formula	symmetry	system	theory	remark	density of states within about 0.4 eV of the Fermi energy [states/eV per atom]
Ca3 Cu2	P4/mbm	-	GAM	-	0.689
C1 Ge5 Si4	Cm	-	BEEF-vdW	-	0.069
Al2 P1 Zr6	P-62m	neutral Va_Zr center (11-fold site), simulation box of 27 atoms	PBEsol	-	0.944
As1 Ba2 Pd6 Si1	R-3m	neutral Si_Pd center, simulation box of 30 atoms	r2SCAN	-	0.338
La5Ir2O12	C2/m	neutral O vacancy (site 1 of 4), 38-atom cell	HSE12	doubtful: the average over energy may be far from the value at the Fermi level itself, and can even change the other way	0.113
Zr6N	C2/m	P substituting for N, 1 in 4	r2SCAN	-	0.854
TiCuAl	I4mm	Zn substituting for Cu, 1 in 9	PBEsol	-	0.675
rock-salt HfC	Fm-3m	-	LDA	-	0.144